Simulation summary

At the r2SCAN+rVV10 level, a top Ti atom (originally bonded to 4 O and 2 F) carrying 1 H (the surface has 1 F fewer) on fluorinated anatase TiO2 (101) slab with 10.3 F atoms per square nanometre (1.16 nm² cell) (remark: a state may be metastable) shows a Bader charge q of the titanium atom of 2.35 e, an outward displacement of the Ti atom of -0.08 Å, a d_min(Ti–surface) of 1.94 Å and a number of remaining Ti–surface bonds of 4. At the DFT-r2SCAN level, Ti replacing Mg in magnesium aluminium oxide spinel [Fd-3m, No. 227] shows a Bader charge on Ti for defect charge state q = +2 of 2.29 e, a Bader charge on Ti for defect charge state q = +1 of 1.99 e and a Bader charge on Ti for defect charge state q = 0 of 1.53 e.